Calculated properties

crystal & case & theory & remark & result \\
\hline
gaseous HI & - & PBE0-D3(BJ) & - & I-H interatomic distance 1.61 Å \\
the gas-phase oxidative addition RhCl(CO) + HI → RhHClI(CO) & - & ωB97X-D3(BJ) & - & product I-H distance for the bond that was broken 2.90 Å; Mayer bond order (MBO) of the cleaved I–H bond in the product 0.00; distance between the newly bonded Rh and I atoms in the product 2.54 Å; product Mayer bond order for the newly created Rh–I bond 1.03; distance between the newly bonded Rh and H atoms in the product 1.49 Å; product Mayer bond order for the newly created Rh–H bond 0.90 \\
the gas-phase oxidative addition Ir(acac)(cod) + HI → IrH(acac)(cod)I & acac: acetylacetonate, cod: 1,5-cyclooctadiene & ωB97X-D3(BJ) & - & product I-H distance for the bond that was broken 2.86 Å; Mayer bond order (MBO) of the cleaved I–H bond in the product 0.04; distance between the newly bonded Ir and I atoms in the product 2.64 Å; product Mayer bond order for the newly created Ir–I bond 0.81; distance between the newly bonded Ir and H atoms in the product 1.56 Å; product Mayer bond order for the newly created Ir–H bond 0.84 \\
Ni(CO)$_3$ + HI → NiHI(CO)$_3$ (gas phase, oxidative addition) & - & ωB97X-D3(BJ) & the path may end in a higher isomer of the product & product I-H distance for the bond that was broken 3.96 Å; Mayer bond order (MBO) of the cleaved I–H bond in the product 0.08; distance between the newly bonded Ni and I atoms in the product 2.52 Å; product Mayer bond order for the newly created Ni–I bond 0.82; distance between the newly bonded Ni and H atoms in the product 1.44 Å; product Mayer bond order for the newly created Ni–H bond 0.77 \\
the gas-phase oxidative addition RhCl(PF3)2 + HI → RhHClI(PF3)2 & - & ωB97X-D3(BJ) & - & product I-H distance for the bond that was broken 3.17 Å; Mayer bond order (MBO) of the cleaved I–H bond in the product 0.02; distance between the newly bonded Rh and I atoms in the product 2.59 Å; product Mayer bond order for the newly created Rh–I bond 0.92; distance between the newly bonded Rh and H atoms in the product 1.50 Å; product Mayer bond order for the newly created Rh–H bond 0.91 \\
the transition state of the gas-phase oxidative addition Co(CO)3 + HI → CoHI(CO)3 & doublet path & ωB97X-D3(BJ) & - & I-H distance (breaking bond) 1.62 Å; Mayer bond order of the breaking I–H bond 0.91; forming Co–I bond length 2.91 Å; Co–I Mayer bond order (forming bond) 0.27; forming Co–H bond length 2.36 Å; Co–H Mayer bond order (forming bond) 0.06 \\